DFT results

## amorphous InGaZnO4 of low density (5.53 g/cm³), In atom (bonded to 4 O; to 5 O without the defect; 1.93 Å from the defect) at an O vacancy (charge 0; the missing O was bonded to 1 In, 1 Ga and 1 Zn; nearest metals Zn at 1.4 Å, Ga at 1.7 Å, In at 1.9 Å, Zn at 2.8 Å and Zn at 3.4 Å)
r2SCAN results
remark: not checked against measurements; a learned potential made the glass; with the core hole its sign may differ
initial-state In 1s core-level binding energy shift relative to the In average in the defect-free film: 0.41 eV
initial-state In 1s core-level shift (CLS) from the same atom's binding energy in the pristine structure: 0.50 eV